{"compound": "vacuum-separated Hf0.5Zr0.5O2 (110) slab containing 8 cation layers and constructed from the monoclinic structure (space group P21/c)", "system": "alternating Hf and Zr planes, 4 H2O adsorbed per 38 Å² cell on each surface", "method": "r2SCAN+rVV10", "remark": "not checked against measurements; some molecules are loosely bound and turn easily; sensitive to the arrangement of H", "ECoN in cation layer 7 (numbered from the side with the higher vacuum level)": 6.8, "ECoN in cation layer 8 (numbered from the side with the higher vacuum level)": 6.6}